non-crystalline In–Ga–Zn oxide with [In]:[Ga]:[Zn] = 10:1:1, Ga atom (bonded to 4 O; 3.80 Å from the defect) at an O vacancy (charge 0; the missing O was bonded to 2 In and 1 Ga; nearest metals In at 1.7 Å, Ga at 1.8 Å, In at 2.6 Å, Zn at 3.7 Å and Ga at 3.8 Å) | HSE06 on r2SCAN geometries (remark: such values missed their lab check; a learned potential made the glass) | ⁷¹Ga C_Q 15.8 MHz
amorphous gallium zinc oxide with an atomic Ga:Zn ratio of 5:1, Ga atom (bonded to 4 O; 3.32 Å from the defect) at an O vacancy holding one H (charge -1; as H on metal; the missing O was bonded to 3 Ga; nearest metals Ga at 1.5 Å, Ga at 1.5 Å, Ga at 1.8 Å, Ga at 3.3 Å and Ga at 3.5 Å) | r2SCAN (remark: such values missed their lab check; a learned potential made the glass; metals trap two of the electrons) | ⁷¹Ga C_Q 27.2 MHz | electric-field-gradient (EFG) asymmetry η 0.69
amorphous gallium zinc oxide with an atomic Ga:Zn ratio of 1:1, Ga atom (bonded to 4 O; 3.57 Å from the defect) at an O vacancy holding two H (charge +2; as one H on metal and a hydroxyl; the missing O was bonded to 2 Ga and 1 Zn; nearest metals Zn at 1.7 Å, Ga at 1.8 Å, Ga at 3.0 Å, Ga at 3.1 Å and Ga at 3.6 Å) | LAK on r2SCAN geometries (remark: such values missed their lab check; a learned potential made the glass; includes a lasting rearrangement of the glass) | ⁷¹Ga C_Q -18.5 MHz
amorphous In-Ga-Zn oxide (In:Ga:Zn = 2:3:1), Ga atom (neighbours O at 1.83, 1.84 and 1.85 Å; H at 1.62 Å; nearest metal Ga at 3.19 Å; 1.62 Å from the defect) at an O vacancy holding one H (charge +1; as H on metal; the missing O was bonded to 2 In and 2 Ga; nearest metals Ga at 1.9 Å, In at 2.3 Å, Ga at 2.5 Å, In at 2.8 Å and Ga at 3.6 Å) | r2SCAN (remark: such values missed their lab check; a learned potential made the glass) | ⁷¹Ga C_Q 3.1 MHz | electric-field-gradient (EFG) asymmetry η 0.71
Ga2O3 (amorphous), Ga atom (bonded to 4 O at 1.80 to 1.92 Å), pristine structure from quench run 5 | HSE06 on r2SCAN geometries (remark: such values missed their lab check; a learned potential made the glass) | ⁷¹Ga C_Q 28.7 MHz
amorphous indium gallium oxide with an atomic In:Ga ratio of 1:5, Ga atom (bonded to 5 O; 3.16 Å from the defect) at an O vacancy holding one H (charge +1; as H on metal; the missing O was bonded to 3 Ga; nearest metals Ga at 1.5 Å, Ga at 1.9 Å, Ga at 3.4 Å, Ga at 3.6 Å and Ga at 3.6 Å) | r2SCAN (remark: such values missed their lab check; a learned potential made the glass; includes a lasting rearrangement of the glass; the sign means little, as η is near 1) | ⁷¹Ga C_Q -15.1 MHz | electric-field-gradient (EFG) asymmetry η 0.97
amorphous In-Ga oxide (In:Ga = 1:1), Ga atom (bonded to 4 O; to 5 O without the defect; 2.04 Å from the defect) at an O vacancy (charge 0; the missing O was bonded to 2 In and 2 Ga; nearest metals In at 2.0 Å, Ga at 2.0 Å, Ga at 2.4 Å, In at 2.9 Å and In at 3.4 Å) | LAK on r2SCAN geometries (remark: such values missed their lab check; a learned potential made the glass) | ⁷¹Ga C_Q 13.5 MHz
amorphous indium gallium oxide with an atomic In:Ga ratio of 1:2, Ga atom (bonded to 5 O; 3.10 Å from the defect) at interstitial H (charge +1; as a hydroxyl; nearest metals Ga at 2.6 Å, Ga at 2.6 Å, Ga at 2.7 Å, Ga at 3.1 Å and In at 3.3 Å) | LAK on r2SCAN geometries (remark: such values missed their lab check; a learned potential made the glass; includes a lasting rearrangement of the glass) | ⁷¹Ga C_Q -11.5 MHz
non-crystalline In–Ga–Zn oxide with [In]:[Ga]:[Zn] = 1:1:2, Ga atom (bonded to 4 O; 3.43 Å from the defect) at an O vacancy holding two H (charge 0; as two H on metals; the missing O was bonded to 1 Ga and 2 Zn; nearest metals Ga at 1.9 Å, Zn at 1.9 Å, Zn at 2.1 Å, Zn at 3.1 Å and Ga at 3.3 Å) | r2SCAN (remark: such values missed their lab check; a learned potential made the glass; the sign means little, as η is near 1) | ⁷¹Ga C_Q -17.8 MHz | electric-field-gradient (EFG) asymmetry η 0.90
amorphous In-Ga-Zn oxide (In:Ga:Zn = 3:2:1), Ga atom (bonded to 4 O at 1.81 to 1.90 Å), defect-free, quenched sample 7 | r2SCAN (remark: such values missed their lab check; a learned potential made the glass; the sign means little, as η is near 1) | ⁷¹Ga C_Q 13.3 MHz | electric-field-gradient (EFG) asymmetry η 0.90
amorphous InGaZnO4 (cooled at 3 K/ps), Ga atom (bonded to 4 O; 3.89 Å from the defect) at an O vacancy holding one H (charge -1; as H on metal; the missing O was bonded to 2 In and 1 Zn; nearest metals In at 1.8 Å, In at 1.9 Å, Zn at 2.2 Å, Ga at 3.3 Å and Zn at 3.5 Å) | LAK on r2SCAN geometries (remark: such values missed their lab check; a learned potential made the glass; it may ionize in a larger cell; metals trap two of the electrons, and in HSE06 such forms are almost never as stable as charge +1) | ⁷¹Ga C_Q -9.0 MHz
non-crystalline In–Ga–Zn oxide with [In]:[Ga]:[Zn] = 1:3:2, Ga atom (bonded to 4 O at 1.90 to 1.99 Å), pristine structure from quench run 6 | r2SCAN (remark: such values missed their lab check; a learned potential made the glass) | ⁷¹Ga C_Q 22.7 MHz | electric-field-gradient (EFG) asymmetry η 0.77
amorphous In-Ga-Zn oxide (In:Ga:Zn = 1:2:1), Ga atom (bonded to 4 O and 1 H; to 4 O without the defect; 1.75 Å from the defect) at an O vacancy with one H 3.9 Å away (charge -1; as H on metal; the missing O was bonded to 1 In, 2 Ga and 1 Zn; the metals nearest to the vacant site are Ga at 1.8 Å, In at 2.0 Å, In at 2.2 Å, Zn at 2.5 Å and In at 3.2 Å) | HSE06 on r2SCAN geometries (remark: such values missed their lab check; a learned potential made the glass; the structure isn't a minimum in HSE06; metals trap two of the electrons, and in HSE06 such forms are almost never as stable as charge +1) | ⁷¹Ga C_Q 11.7 MHz
non-crystalline In–Ga–Zn oxide with [In]:[Ga]:[Zn] = 1:4:1, Ga atom (bonded to 4 O; 3.28 Å from the defect) at interstitial H (charge +1; as a hydroxyl; nearest metals Ga at 2.2 Å, Zn at 2.4 Å, Ga at 2.7 Å, In at 2.8 Å and In at 2.9 Å) | HSE06 on r2SCAN geometries (remark: such values missed their lab check; a learned potential made the glass) | ⁷¹Ga C_Q 10.7 MHz
amorphous indium gallium oxide with an atomic In:Ga ratio of 2:1, Ga atom (bonded to 4 O; 3.94 Å from the defect) at an O vacancy holding one H (charge +1; as H on metal; the missing O was bonded to 1 In and 2 Ga; nearest metals Ga at 1.8 Å, Ga at 2.0 Å, In at 2.6 Å, In at 3.3 Å and In at 3.3 Å) | HSE06 on r2SCAN geometries (remark: such values missed their lab check; a learned potential made the glass) | ⁷¹Ga C_Q 29.7 MHz
amorphous gallium zinc oxide with an atomic Ga:Zn ratio of 2:1, Ga atom (bonded to 5 O; 3.94 Å from the defect) at an O vacancy holding two H (charge +2; as one H on metal and a hydroxyl; the missing O was bonded to 2 Ga and 2 Zn; nearest metals Ga at 1.7 Å, Ga at 2.3 Å, Zn at 2.4 Å, Zn at 2.5 Å and Ga at 3.5 Å) | r2SCAN (remark: such values missed their lab check; a learned potential made the glass) | ⁷¹Ga C_Q -19.4 MHz | electric-field-gradient (EFG) asymmetry η 0.63